DFT results

amorphous InGaO_x (In/Ga = 1/1), In atom (neighbours O at 2.01, 2.08, 2.24 and 2.30 Å; nearest metal Ga at 2.82 Å; 2.66 Å from the defect) with the most spin in its sphere at an O vacancy holding one H (charge 0; as H on metal; the missing O was bonded to 1 In and 2 Ga; nearest metals Ga at 2.0 Å, Ga at 2.3 Å, In at 2.4 Å, In at 2.7 Å and In at 3.5 Å); DFT (r2SCAN) (remark: a learned potential made the glass; this form is never the stable one in HSE06); net s spin on the atom (in its PAW sphere) 0.091 electrons; net p spin on the atom (in its PAW sphere) 0.075 electrons; net d spin on the atom (in its PAW sphere) 0.012 electrons
amorphous 2:1:2 indium-gallium-zinc oxide, Zn atom (bonded to 4 O; 1.92 Å from the defect) at an O vacancy (charge +2; the missing O was bonded to 1 In and 3 Zn; nearest metals Zn at 1.9 Å, Zn at 2.4 Å, Zn at 2.4 Å, In at 2.6 Å and Zn at 3.1 Å); LAK on r2SCAN geometries (remark: such values missed their lab check; a learned potential made the glass); quadrupole coupling C_Q of ⁶⁷Zn 27.5 MHz
OH-terminated α-cristobalite SiO<sub>2</sub>(101) bearing 4.9 single Si–OH groups per square nanometer, N atom (in C4H12NO3Si; bonded to 2 C and Si) of the adsorbed product of the step O-SiH2(NEt2)* + O3 → O-SiH2(NEtCHMe-OOOH)* (earlier: SiH2(NEt2)2 binds at O-H and loses NEt2 as HNEt2), coverage 0.61 per nm²; r2SCAN ΔSCF on r2SCAN+rVV10 geometries (remark: its lab check passed, but had no case like this; the product may have lower forms); core-level N 1s binding energy (from the vacuum level of the adsorbate-free surface, calibrated to one measured line) 404.41 eV
amorphous InGaO_x (In/Ga = 1/2), O atom (bonded to 3 Ga; 2.96 Å from the defect) at an O vacancy (charge 0; the missing O was bonded to 1 In and 2 Ga; nearest metals Ga at 1.5 Å, In at 1.9 Å, Ga at 2.4 Å, In at 3.2 Å and Ga at 3.6 Å); DFT (r2SCAN) (remark: such values missed their lab check; a learned potential made the glass); quadrupole coupling C_Q of ¹⁷O 4.46 MHz; field-gradient asymmetry η 0.47
uncovered (0001) surface of the hexagonal phase of La<sub>2</sub>O<sub>3</sub>, ordered monolayer of the alcohol C10H5F17O (R-OH → RO* + H*, R = 1H,1H,2H,2H-perfluorodecyl, H* on a surface anion), 2.49 molecules per nm², 1 per cell; rev-vdW-DF2 (remark: this kind of calculation missed its lab check; includes a rearrangement of the surface); monolayer thickness (from the uncoated surface's top atom to the molecules', not counting H) 12.0 Å
Si<sub>4</sub>O<sub>5</sub>N<sub>2</sub>/Si(001), O vacancy with added NH (charge 0; 0.2 Å into the amorphous Si4O5N2 from the interface; nearest its centre are H at 0.5 Å, N at 0.5 Å and Si at 1.9 Å) in a stack; PBEsol on HSE06 geometries (remark: atoms' shifts narrowly missed their lab check; one small model of the interface); initial-state O 1s binding-energy shift caused by the defect (one atom 3.0 Å from the defect's centre) 0.03 eV; initial-state O 1s binding-energy shift caused by the defect (one atom 3.1 Å from the defect's centre) 0.03 eV; initial-state Si 2p binding-energy shift caused by the defect (mean over 3 atoms 3.3 Å from the defect's centre) 0.11 eV; initial-state O 1s binding-energy shift caused by the defect (one atom 3.3 Å from the defect's centre) 0.07 eV; initial-state Si 2p binding-energy shift caused by the defect (one atom 3.5 Å from the defect's centre) -0.01 eV; initial-state O 1s binding-energy shift caused by the defect (one atom 3.6 Å from the defect's centre) 0.05 eV
monoclinic zirconium(IV) oxide, mercury dopant on a zirconium site, charge -1, spin 1/2, about C1 symmetry, nucleus: Zr with 7 O at 2.06 to 2.29 Å, 2.11 Å from the atom with the most spin; hybrid DFT (HSE06) (remark: this charge is never the stable one; the isotropic part is numerically unsure by about 3 MHz; the isotropic part lacks core polarization); isotropic ⁹¹Zr hyperfine coupling a 8.92 MHz
decomposition of adsorbed Si(CH<sub>3</sub>)<sub>2</sub>(OC(CH<sub>3</sub>)(CHC(CH<sub>3</sub>)(O))) to adsorbed Si(CH<sub>3</sub>)(OC(CH<sub>3</sub>)(CHC(CH<sub>3</sub>)(O))) and adsorbed CH<sub>3</sub> on Cu(111); optB88-vdW//rev-vdW-DF2 (remark: the same calculation in rev-vdW-DF2 missed its lab check); activation barrier from the adsorbed reactant 1.24 eV